DFT results

Q: What does PET-OMat-S (machine-learned potential) give for Ta3NbV6Al2 (R3m)?
A: The polycrystalline shear modulus in the Voigt-Reuss-Hill approximation is 64.35 GPa, the VRH Young's modulus is 171.5 GPa, the ω_max(Γ) of the simulation cell is 451.8 1/cm, the mixing enthalpy with respect to R-3m Nb₂V₃Al and R-3m Ta₂V₃Al is -0.670 meV atom⁻¹, the Poisson's ratio from the Hill-averaged bulk and shear moduli is 0.333 and the longitudinal wave velocity of the polycrystalline aggregate is 5.339 km s⁻¹.